DFT results

transition-state theory on ωB97M-V//r2SCAN+rVV10 with a CCSD(T) cluster correction run on Si(111), with one H on each top Si atom, etch step (*Si)2SiF2 + H2O(g) → (*Si)SiF2(OH) + *SiH (H2O breaking the Si-Si back bond; once the site has reacted with 1 HF), 1.15 nm² cell (remark: r2SCAN+rVV10 missed its lab check on barriers) finished: log10 of the reaction rate per free site (s⁻¹) from the gas at 1 Torr and 25 °C = -17.5, log10 of the reaction rate per free site (s⁻¹) from the gas at 1 Torr and 250 °C = -9.0, log10 of the reaction rate per free site (s⁻¹) from the gas at 1 Torr and 600 °C = -4.4, log10 of the rate constant (s⁻¹) from the adsorbed state at 25 °C = -11.2, log10 of the rate constant (s⁻¹) from the adsorbed state at 250 °C = -1.8
transition-state theory on HSE06-D3(BJ)//r2SCAN+rVV10 run on a-SiO2 surface, OH coverage 4.1 nm⁻², reaction OH* + EtSH → SEt* + H2O (surface group's replacement), 1.45 nm² surface cell (remark: not checked against measurements; one patch of a glass that a learned potential made) finished: log10 of the reaction rate per free site in s⁻¹ from the gas at 1 Torr and 100 °C = -14.3, log10 of the reaction rate per free site in s⁻¹ from the gas at 1 Torr and 200 °C = -11.2, log10 of the reaction rate per free site in s⁻¹ from the gas at 1 Torr and 300 °C = -9.2, log10 of the reaction rate per free site in s⁻¹ from the gas at 1 Torr and 400 °C = -7.8, log10 of the rate constant in s⁻¹ from the adsorbed state at 100 °C = -13.5, log10 of the rate constant in s⁻¹ from the adsorbed state at 200 °C = -8.2